compound, system, theory, remark, result
ligand substitution [Cd(NO₃)(H₂O)₅]⁺ + NO₃⁻ → [Cd(NO₃)₂(H₂O)₄] + H₂O in aqueous solution, "ligand, in any protonation state: nitrate", ωB97M-V/SMD//B3LYP-D4 with no outer waters, this method missed its lab check; the method's mean absolute error on like measurements is 8.1 log units, log10 of the complex formation constant at 25 °C 0.8; standard Gibbs free energy change for the reaction at 25 °C -4.8 kJ/mol
binding of C₂O₄²⁻ to [In(C₂O₄)(H₂O)₄]⁺ in water to give [In(C₂O₄)₂(H₂O)₂]⁻ and 2 H₂O, "ligand, in any protonation state: oxalate", ωB97M-V/SMD//B3LYP-D4 with 12 explicit outer waters, this method missed its lab check; the method's mean absolute error on like measurements is 1.8 log units, log10 of the complex formation constant at 25 °C 4.4; standard Gibbs free energy change for the reaction at 25 °C -25.3 kJ/mol
anation of [ZrF₅(H₂O)]⁻ by F⁻ to [ZrF₆]²⁻ in aqueous media (leaving group H₂O), -, ωB97M-V/SMD//B3LYP-D4 with 12 explicit outer waters, this method missed its lab check; the method's mean absolute error on like measurements is 1.8 log units, log10 of the complex formation constant at 25 °C 4.0; standard Gibbs free energy change for the reaction at 25 °C -23.1 kJ/mol
formation of the neutral complex [Ca(C₂O₄)(H₂O)₆] from [Ca(H₂O)₈]²⁺ and C₂O₄²⁻ with release of 2 H₂O in aqueous solution, "ligand, in any protonation state: oxalate", ωB97M-V/SMD//B3LYP-D4 with 12 explicit outer waters, this method missed its lab check; the method's mean absolute error on like measurements is 1.8 log units, log10 of the complex formation constant at 25 °C 5.5; standard Gibbs free energy change for the reaction at 25 °C -31.2 kJ/mol
[Fe(H₂O)₆]³⁺(aq) + C₂H₂N₃⁻(aq) ⇌ [Fe(C₂H₃N₃)(OH)(H₂O)₄]²⁺(aq) + H₂O, "ligand, in any protonation state: 1,2,4-triazole", r2SCAN-D4/SMD//B3LYP-D4 with no outer waters, the same calculation in ωB97M-V/SMD missed its lab check; the method's mean absolute error on like measurements is 8.8 log units, log10 of the complex formation constant at 25 °C 24.6
the aqueous equilibrium [Mo(H2O)6]³⁺ + H2PO4⁻ ⇌ [Mo(H2PO4)(H2O)5]²⁺ + H2O, "ligand, in any protonation state: phosphate", ωB97M-V/SMD//B3LYP-D4 with no outer waters, this method missed its lab check; the method's mean absolute error on like measurements is 8.1 log units, log10 of the complex formation constant at 25 °C 10.3; standard Gibbs free energy change for the reaction at 25 °C -58.7 kJ/mol
the aqueous equilibrium [Ru(H2O)6]³⁺ + H2P2O7²⁻ ⇌ [Ru(H2P2O7)(H2O)5]⁺ + H2O, "ligand, in any protonation state: pyrophosphate", r2SCAN-D4/SMD//B3LYP-D4 with 12 explicit outer waters, the same calculation in ωB97M-V/SMD missed its lab check; the method's mean absolute error on like measurements is 1.9 log units, log10 of the complex formation constant at 25 °C 4.8
aqueous-phase ligand substitution [HfCl₃(H₂O)₅]⁺ + Cl⁻ → [HfCl₄(H₂O)₂] + 3 H₂O, -, DLPNO-CCSD(T)/CBS//B3LYP-D4 plus ωB97M-V/SMD solvation with no outer waters, the same calculation in ωB97M-V/SMD missed its lab check; the method's mean absolute error on like measurements is 9.5 log units, log10 of the complex formation constant at 25 °C 15.2
[Ni(H₂O)₆]²⁺ + C₄H₁₃N₃ = [Ni(C₄H₁₃N₃)(H₂O)₃]²⁺ + 3 H₂O (aqueous), "ligand, in any protonation state: diethylenetriamine", PBE0-D3(BJ)/SMD//B3LYP-D4 with no outer waters, the same calculation in ωB97M-V/SMD missed its lab check; the method's mean absolute error on like measurements is 8.8 log units, log10 of the complex formation constant at 25 °C 22.8
the aqueous equilibrium [Cu(H2O)4]⁺ + C6H5N3 ⇌ [Cu(C6H5N3)(H2O)2]⁺ + 2 H2O, "ligand, in any protonation state: benzotriazole", r2SCAN-D4/SMD//B3LYP-D4 with 12 explicit outer waters, the same calculation in ωB97M-V/SMD missed its lab check; the method's mean absolute error on like measurements is 1.9 log units, log10 of the complex formation constant at 25 °C 5.9
anation of [ZrCl₅(H₂O)]⁻ by Cl⁻ to [ZrCl₆]²⁻ in aqueous media (leaving group H₂O), -, ωB97M-V/SMD//B3LYP-D4 with no outer waters, this method missed its lab check; the method's mean absolute error on like measurements is 8.1 log units, log10 of the complex formation constant at 25 °C 4.5; standard Gibbs free energy change for the reaction at 25 °C -25.8 kJ/mol
inner-sphere complexation of [AlCl(H₂O)₅]²⁺ with Cl⁻ in water to give [AlCl₂(H₂O)₄]⁺ and H₂O, -, ωB97M-V/SMD//B3LYP-D4 with no outer waters, this method missed its lab check; the method's mean absolute error on like measurements is 8.1 log units; a structure keeps a stray imaginary mode, log10 of the complex formation constant at 25 °C 6.0; standard Gibbs free energy change for the reaction at 25 °C -34.2 kJ/mol
displacement of one H₂O from aqueous [ZrF(H₂O)₇]³⁺ by F⁻ to form [ZrF₂(H₂O)₆]²⁺, -, PBE0-D3(BJ)/SMD//B3LYP-D4 with no outer waters, the same calculation in ωB97M-V/SMD missed its lab check; the method's mean absolute error on like measurements is 8.8 log units, log10 of the complex formation constant at 25 °C 27.3
ligand substitution [Zn(C₂H₃O₂)(H₂O)₅]⁺ + C₂H₃O₂⁻ → [Zn(C₂H₃O₂)₂(H₂O)₄] + H₂O in aqueous solution, "ligand, in any protonation state: acetate", PBE0-D3(BJ)/SMD//B3LYP-D4 with 12 explicit outer waters, the same calculation in ωB97M-V/SMD missed its lab check; the method's mean absolute error on like measurements is 2.2 log units, log10 of the complex formation constant at 25 °C 1.9
reaction [CoCl₅(H₂O)]²⁻ + Cl⁻ ⇌ [CoCl₆]³⁻ + H₂O in aqueous solution, -, ωB97M-V/SMD//B3LYP-D4 with no outer waters, "this method missed its lab check; the method's mean absolute error on like measurements is 8.1 log units; a closed shell was kept, though an open one is lower; a species may have a lower form", log10 of the complex formation constant at 25 °C -6.0; standard Gibbs free energy change for the reaction at 25 °C 34.4 kJ/mol
ligand exchange reaction [TiF₃(H₂O)₃]⁺ + F⁻ → [TiF₄(H₂O)₂] + H₂O in water, -, PBE0-D3(BJ)/SMD//B3LYP-D4 with 12 explicit outer waters, the same calculation in ωB97M-V/SMD missed its lab check; the method's mean absolute error on like measurements is 2.2 log units, log10 of the complex formation constant at 25 °C 6.4
the aqueous equilibrium [SbF5(H2O)] + F⁻ ⇌ [SbF6]⁻ + H2O, -, ωB97M-V/SMD//B3LYP-D4 with no outer waters, this method missed its lab check; the method's mean absolute error on like measurements is 8.1 log units, log10 of the complex formation constant at 25 °C 28.0; standard Gibbs free energy change for the reaction at 25 °C -159.7 kJ/mol
complexation reaction [Ba(H₂O)₉]²⁺ + Cl⁻ → [BaCl(H₂O)₇]⁺ + 2 H₂O in water, -, PBE0-D3(BJ)/SMD//B3LYP-D4 with 12 explicit outer waters, the same calculation in ωB97M-V/SMD missed its lab check; the method's mean absolute error on like measurements is 2.2 log units; a structure keeps a stray imaginary mode, log10 of the complex formation constant at 25 °C -1.4
the aqueous equilibrium [Cu(NH3)5]²⁺ + NH3 ⇌ [Cu(NH3)6]²⁺, -, ωB97M-V/SMD//B3LYP-D4 with 12 explicit outer waters, this method missed its lab check; the method's mean absolute error on like measurements is 1.8 log units, log10 of the complex formation constant at 25 °C -1.9; standard Gibbs free energy change for the reaction at 25 °C 11.0 kJ/mol
the aqueous equilibrium [Cu(H2O)4]⁺ + C4H13N3 ⇌ [Cu(C4H13N3)(H2O)]⁺ + 3 H2O, "ligand, in any protonation state: diethylenetriamine", LC-ωPBE-D3(BJ)/SMD//B3LYP-D4 with no outer waters, the same calculation in ωB97M-V/SMD missed its lab check; the method's mean absolute error on like measurements is 8.8 log units, log10 of the complex formation constant at 25 °C 20.3
reaction [Pt(H₂O)₄]²⁺ + C₆H₄N₃⁻ ⇌ [Pt(C₆H₅N₃)(OH)(H₂O)₂]⁺ + H₂O in aqueous solution, "ligand, in any protonation state: benzotriazole", ωB97M-V/SMD//B3LYP-D4 with 12 explicit outer waters plus a DLPNO-CCSD(T) correction found without them, the same calculation in ωB97M-V/SMD missed its lab check; the method's mean absolute error on like measurements is 2.3 log units, log10 of the complex formation constant at 25 °C 15.6
formation of [In(C₂H₄NO₂)(H₂O)₄]²⁺ and 2 H₂O from [In(H₂O)₆]³⁺ and C₂H₄NO₂⁻ in aqueous solution, "ligand, in any protonation state: glycinate", DLPNO-CCSD(T)/CBS//B3LYP-D4 plus ωB97M-V/SMD solvation with no outer waters, the same calculation in ωB97M-V/SMD missed its lab check; the method's mean absolute error on like measurements is 9.5 log units, log10 of the complex formation constant at 25 °C 21.5
aqueous equilibrium [Cu(CN)2(H2O)2]⁻ + CN⁻ ⇌ [Cu(CN)3]²⁻ + 2 H2O, "ligand, in any protonation state: cyanide", ωB97M-V/C-PCM//B3LYP-D4 with no outer waters, the same calculation in ωB97M-V/SMD missed its lab check, log10 of the complex formation constant at 25 °C 7.7
[Co(H₂O)₆]^3+ + C₄H₄O₆^2- = [Co(C₄H₄O₆)(H₂O)₄]^+ + 2 H₂O (aqueous), "ligand, in any protonation state: L-tartrate", ωB97M-V/C-PCM//B3LYP-D4 with no outer waters, the same calculation in ωB97M-V/SMD missed its lab check, log10 of the complex formation constant at 25 °C 43.6
ligand exchange reaction [AlF₂(H₂O)₄]⁺ + F⁻ → [AlF₃(H₂O)₃] + H₂O in water, -, ωB97M-V/SMD//B3LYP-D4 with 12 explicit outer waters plus a DLPNO-CCSD(T) correction found without them, the same calculation in ωB97M-V/SMD missed its lab check; the method's mean absolute error on like measurements is 2.3 log units, log10 of the complex formation constant at 25 °C 6.1
the aqueous equilibrium [Bi(H2O)8]³⁺ + HO2⁻ ⇌ [Bi(H2O2)(OH)(H2O)4]²⁺ + 3 H2O, "ligand, in any protonation state: peroxide", ωB97M-V/SMD//B3LYP-D4 with no outer waters, this method missed its lab check; the method's mean absolute error on like measurements is 8.1 log units, log10 of the complex formation constant at 25 °C 18.1; standard Gibbs free energy change for the reaction at 25 °C -103.1 kJ/mol
formation of [In(C₅H₁₀NO₂S)(H₂O)₄]²⁺ and 2 H₂O from [In(H₂O)₆]³⁺ and C₅H₁₀NO₂S⁻ in aqueous solution, "ligand, in any protonation state: L-methioninate", ωB97M-V/SMD//B3LYP-D4 with no outer waters, this method missed its lab check; the method's mean absolute error on like measurements is 8.1 log units, log10 of the complex formation constant at 25 °C 18.0; standard Gibbs free energy change for the reaction at 25 °C -102.6 kJ/mol
[Sn(H₂O)₅]²⁺ + C₃H₄N₂ = [Sn(C₃H₄N₂)(H₂O)₃]²⁺ + 2 H₂O (aqueous), "ligand, in any protonation state: imidazole", ωB97M-V/SMD//B3LYP-D4 with 12 explicit outer waters plus a DLPNO-CCSD(T) correction found without them, the same calculation in ωB97M-V/SMD missed its lab check; the method's mean absolute error on like measurements is 2.3 log units, log10 of the complex formation constant at 25 °C 1.2
[Ru(H₂O)₆]³⁺ + NH₂OH ⇌ [Ru(NH₂OH)(H₂O)₅]³⁺ + H₂O in water, "ligand, in any protonation state: hydroxylamine", r2SCAN-D4/SMD//B3LYP-D4 with 12 explicit outer waters, the same calculation in ωB97M-V/SMD missed its lab check; the method's mean absolute error on like measurements is 1.9 log units, log10 of the complex formation constant at 25 °C 8.6
[Cd(H₂O)₇]²⁺ + NH₂OH = [Cd(NH₂OH)(H₂O)₅]²⁺ + 2 H₂O (aqueous), "ligand, in any protonation state: hydroxylamine", r2SCAN-D4/SMD//B3LYP-D4 with 12 explicit outer waters, the same calculation in ωB97M-V/SMD missed its lab check; the method's mean absolute error on like measurements is 1.9 log units, log10 of the complex formation constant at 25 °C 3.1
[Ga(H₂O)₆]^3+ + C₄H₅NO₄^2- = [Ga(C₄H₅NO₄)(H₂O)₃]^+ + 3 H₂O (aqueous), "ligand, in any protonation state: iminodiacetate", r2SCAN-D4/SMD//B3LYP-D4 with no outer waters, the same calculation in ωB97M-V/SMD missed its lab check; the method's mean absolute error on like measurements is 8.8 log units, log10 of the complex formation constant at 25 °C 33.8
the aqueous equilibrium [In(H2O)6]³⁺ + C6H8N3O2⁻ ⇌ [In(C6H8N3O2)(H2O)3]²⁺ + 3 H2O, "ligand, in any protonation state: L-histidinate", PBE0-D3(BJ)/SMD//B3LYP-D4 with no outer waters, the same calculation in ωB97M-V/SMD missed its lab check; the method's mean absolute error on like measurements is 8.8 log units, log10 of the complex formation constant at 25 °C 27.5